Simulation summary

formula & space group & method & remark & result \\
\hline
MgAg3In3 & R-3 & PBEsol & - & elastic modulus C33 183.2 GPa; elastic modulus C44 32.73 GPa; Poisson's ratio from the Hill-averaged bulk and shear moduli 0.299; aggregate compressional wave velocity V_P 3.734 km s⁻¹; transverse wave speed c_T in a polycrystalline solid 1.998 km s⁻¹; elastic-constant Debye temperature T_D 238.4 K \\
CaMg5La4 & P4/mmm & PBEsol & - & elastic modulus C33 46.82 GPa; elastic modulus C44 34.76 GPa; Poisson's ratio from the Hill-averaged bulk and shear moduli 0.245 \\
SrAg2GaSi & I4mm & r²SCAN & - & elastic modulus C33 114.3 GPa; elastic modulus C44 36.12 GPa; Poisson's ratio from the Hill-averaged bulk and shear moduli 0.294; aggregate compressional wave velocity V_P 4.250 km s⁻¹; transverse wave speed c_T in a polycrystalline solid 2.297 km s⁻¹; elastic-constant Debye temperature T_D 276.8 K \\
BaNi2Ga2 & I4/mmm & PBEsol & - & elastic modulus C33 84.06 GPa; elastic modulus C44 35.54 GPa; Poisson's ratio from the Hill-averaged bulk and shear moduli 0.369; aggregate compressional wave velocity V_P 3.579 km s⁻¹; transverse wave speed c_T in a polycrystalline solid 1.629 km s⁻¹; elastic-constant Debye temperature T_D 207.3 K \\
W7Ni6 & R-3m & PBEsol & - & elastic modulus C33 479.9 GPa; elastic modulus C44 100.4 GPa; Poisson's ratio from the Hill-averaged bulk and shear moduli 0.366; aggregate compressional wave velocity V_P 5.101 km s⁻¹; transverse wave speed c_T in a polycrystalline solid 2.342 km s⁻¹; elastic-constant Debye temperature T_D 333.8 K \\
Co4PdAl5 & P4/mmm & PBEsol & - & elastic modulus C33 263.8 GPa; elastic modulus C44 129.0 GPa; Poisson's ratio from the Hill-averaged bulk and shear moduli 0.260; aggregate compressional wave velocity V_P 7.035 km s⁻¹; transverse wave speed c_T in a polycrystalline solid 4.005 km s⁻¹; elastic-constant Debye temperature T_D 581.7 K \\
SnPtS2Te2 & P3m1 & rVV10 & doubtful: it relaxed to a cell whose proportions differ from the given one's by over 8% & elastic modulus C33 39.31 GPa; elastic modulus C44 10.93 GPa; Poisson's ratio from the Hill-averaged bulk and shear moduli 0.362 \\
SrPdTe & P-6m2 & PBEsol & - & elastic modulus C33 68.46 GPa; elastic modulus C44 25.47 GPa; Poisson's ratio from the Hill-averaged bulk and shear moduli 0.299; aggregate compressional wave velocity V_P 3.757 km s⁻¹; transverse wave speed c_T in a polycrystalline solid 2.012 km s⁻¹; elastic-constant Debye temperature T_D 226.8 K \\